zinc-blende Si₀.₅Ge₀.₅, Cu dopant on a Si site (Cu_{Si}), ordered alloy, lowest-energy configuration for each charge state / r²SCAN (remark: the spin is unsure; not checked against measurements) / ΔV_rel (q = -1, E_F = E_V) -2.4 Å3 / V_rel (q = -1, E_F = CBM) 0.4 Å3 / lowest (most negative or least positive) strain derivative of the formation energy among defect orientations, (001) biaxial tension, charge state -1, Fermi level at the valence band maximum -116 meV/% / biaxial strain coefficient of the defect formation energy ((001) plane, tensile positive), highest value over all orientations, charge state -1, Fermi energy at the valence-band edge 83 meV/% / strain derivative of the defect formation energy for uniaxial stress along [110] (tensile strain positive), charge state -1, E_F at the VBM, minimum over defect orientations -56 meV/% / maximum strain derivative of the defect formation energy over orientations, uniaxial tension along [110], charge state -1, Fermi level at the VBM 40 meV/%